First-principles data

- Pb4Se5Sn (I4/mmm): DFT-PBEsol bulk modulus 54 GPa
- ordered InSe0.5S0.5 (R3m): PET-OMat-S+D3(BJ) (machine-learned potential) bulk modulus 28 GPa
- CHf3N2 (P6322): DFT-PBEsol bulk modulus 271 GPa
- O8ScTa2Y (P1): MACE-MPA-0 (machine-learned potential) bulk modulus 174 GPa
- zinc-blende GaP (F-43m): PBE+D3 bulk modulus 76 GPa; vs experimental value: bulk modulus = 88.7 GPa (zincblende)
- O9RuSr3Ti2 (P-3m1): DFT-PBEsol bulk modulus 190 GPa
- Co4PdPt3 (Cmmm): MACE-MPA-0 (machine-learned potential) bulk modulus 215 GPa
- K5P3Sr2 (I4/mmm): DFT-PBE bulk modulus 20 GPa
- S4SnTi (Imma): DFT-PBEsol bulk modulus 42 GPa
- C3In6S2Te (Cm): MACE-MPA-0 (machine-learned potential) bulk modulus 28 GPa
- Bi2CaIn2Sr7 (Fmm2): PET-OMat-S (machine-learned potential) bulk modulus 22 GPa
- ordered Hf0.5Zr0.5H2 (C2/m): PET-MAD-S 1.6 (machine-learned potential) (remark: doubtful: it relaxed to a cell whose proportions differ from the given one's by over 8%) bulk modulus 105 GPa
- AgAu7Zn8 (Pm-3m): MACE-MPA-0 (machine-learned potential) bulk modulus 114 GPa
- Al4Ni3Pt (Cmmm): MACE-MPA-0 (machine-learned potential) bulk modulus 178 GPa
- IrO4Rh (Cmmm): MACE-MPA-0 (machine-learned potential) bulk modulus 219 GPa
- Ti2CN (P4/mmm): DFT-PBEsol bulk modulus 286 GPa
- N2ScY (P4/mmm): DFT-PBE bulk modulus 174 GPa
- ordered Ta0.5Nb0.5N (Imm2): DFT-PBEsol bulk modulus 352 GPa
- L12 Pd3Pt: DFT-PBE bulk modulus 189 GPa
- AgAl2Ni (R3m): EAM (force field) (remark: doubtful: it relaxed to a cell whose proportions differ from the given one's by over 8%) bulk modulus 107 GPa
- CN5Ti6 (Cmmm): DFT-PBE bulk modulus 274 GPa
- Br3ClCs6O (R-3c): DFT-PBEsol bulk modulus 12 GPa
- HfIn2O7Si (Cm): SevenNet-l3i5+D3(BJ) (machine-learned potential) bulk modulus 110 GPa
- Ge2O6Sn (C2): rigid-ion Morse (force field) bulk modulus 9 GPa
- Zr12MnNiTe4 (P-62m): PET-OMat-S (machine-learned potential) bulk modulus 105 GPa
- PbSnSSe (R3m): PET-OMAD-S (machine-learned potential) bulk modulus 53 GPa
- gallium antimonide-I: DFT-PBE bulk modulus 46 GPa; vs experimental value: bulk modulus = 56.1 GPa (4-coordinated)
- LiNa2O6Rh3 (C2/m): DFT-PBE bulk modulus 118 GPa
- CHf4N3 (Pm-3m): PET-MAD-S 1.6 (machine-learned potential) bulk modulus 247 GPa
- Al2As4In3Sb (R3m): PET-OMat-S (machine-learned potential) bulk modulus 50 GPa
- Hf2SiGeO8 (Immm): DFT-PBE bulk modulus 223 GPa
- HfN8Ti6Zr (P2/m): PET-MAD-S 1.6 (machine-learned potential) bulk modulus 243 GPa